Task: estimate the r2SCAN+rVV10 result for triclinic C₁₀H₁₀N₄ (P1̄, triclinic).
Answer: elastic modulus c24 -3.7 GPa, elastic modulus c25 1.0 GPa, elastic modulus c26 -3.8 GPa, elastic modulus c34 -6.3 GPa, elastic modulus c35 4.5 GPa and elastic modulus c36 -5.8 GPa